Task: estimate the PBEsol result for CsRb2I3 [P-3m1, trigonal].
Answer: static dielectric constant 5

Q: What does r2SCAN give for SrPdCl4 [I4/mcm, tetragonal]?
A: The electron effective mass is 0.74 m_e.

Q: What does Hartree-Fock give for Th3P4-type Zr3N4 ((001) in-plane biaxial strain of -1%)?
A: The energy relative to the unstrained cell is 1.993 meV/atom and the mean in-plane stress, positive in tension is -3.131 GPa.

Task: estimate the PBEsol result for NbNi3Si4 [R3, rhombohedral].
Answer: calculated band gap 0.0 eV